Calculated properties

Q: What does r2SCAN give for Al$_{4}$NbTi$_{3}$ in C2/m?
A: The mean distance d$_{avg}$ of the 12 nearest atoms from the Nb site is 2.845 angstrom.

Task: estimate the r2SCAN result for TiNbGe$_{2}$ in P2/m.
Answer: mean distance d$_{avg}$ of the 12 nearest atoms from the Nb site 2.890 angstrom